Calculated properties

With r2SCAN+rVV10, we obtain for trigonal SnSiTe3 (P-31m, No. 162) (+1.5% biaxial strain in the (0001) plane) a lattice constant a of 7.221 Å, a unit-cell parameter c of 7.108 Å, a volumetric mass density of 5.480 g/cc, a mean nearest-neighbour (NN) spacing of 2.599 Å, a shortest Si nearest-neighbour distance of 2.323 Å and a longest center-to-vertex distance in the Si coordination polyhedron of 2.524 Å.
Calculations on monoclinic Cu6AgNi (P2/m, No. 10) (at 7.5 GPa) with DFT-r2SCAN yield a lattice constant a of 4.359 Å, a b lattice parameter of 2.576 Å, a unit-cell parameter c of 8.402 Å, a volumetric mass density of 9.829 g/cc, a mean nearest-neighbour (NN) spacing of 2.471 Å and a shortest Cu nearest-neighbour distance of 2.427 Å.